DFT results

- Ag3FeV2O8 (C2/c), (001) surface, against: water: HSE06, as a correction to r2SCAN+U HSE06 ionisation potential (IP) 6.52 eV, E_vac − EC (HSE06) 3.69 eV